DFT results

GeSi3 [Pmm2], Sb_Ge, site fraction 1/8 by r²SCAN -> lattice parameter along the a axis 3.875 Å, length of lattice vector b 6.407 Å, c-axis lattice parameter 6.766 Å, doped-site bond distance d_avg, averaged over the 4 nearest neighbours 2.594 Å, ΔV_atom/V_atom 1.500 %
La2Ni3IrGe4 [Cmm2], In substituting for Ge (next to 2 Ir and 2 Ni), 1 in 12 by MACE-MPA-0 (machine-learned potential) -> energy of substitution 0.8 eV